Computed values

Hf$_2$FeAu in P4/mmm / r2SCAN meta-GGA / imaginary part of the interband dielectric function at 0.5 eV 66 / imaginary part of the interband dielectric function at 0.75 eV 45 / imaginary part of the interband dielectric function at 1 eV 30 / imaginary part of the interband dielectric function at 1.25 eV 20 / imaginary part of the interband dielectric function at 1.5 eV 18 / imaginary part of the interband dielectric function at 2 eV 13